barium hydride iodide [P4/nmm] / r²SCAN+rVV10 / nearest neighbours (Ba–H) 2.71 Å / nearest neighbours (H–I) 3.52 Å
O15 Sr1 V10 [Cmce] / r²SCAN+U / nearest neighbours (V–O) 1.94 Å / nearest neighbours (Sr–O) 2.74 Å
Fe4 P12 U1 [Im-3] / DFT-r2SCAN / nearest neighbours (Fe–P) 2.22 Å / nearest neighbours (U–P) 2.95 Å
Co1 N2 O1 Sr3 [P4/mmm] / DFT-r2SCAN / nearest neighbours (Co–N) 1.77 Å / nearest neighbours (Sr–O) 2.51 Å
Hg2Cd2ZnSe5 [I-4m2] / r²SCAN+rVV10 / nearest neighbours (Zn–Se) 2.48 Å / nearest neighbours (Cd–Se) 2.63 Å / nearest neighbours (Hg–Se) 2.65 Å
Cu1 F12 Pt2 [P-1] / r²SCAN+rVV10 / nearest neighbours (Pt–F) 1.86 Å / nearest neighbours (Cu–F) 1.92 Å
N2 O5 Zr4 [I4cm] / DFT-r2SCAN / nearest neighbours (Zr–N) 2.12 Å / nearest neighbours (Zr–O) 2.14 Å
Ba1 Ce2 Co1 S5 [I4/mcm] / DFT-r2SCAN / nearest neighbours (Co–S) 2.25 Å / nearest neighbours (Ce–S) 2.81 Å / nearest neighbours (Ba–S) 3.38 Å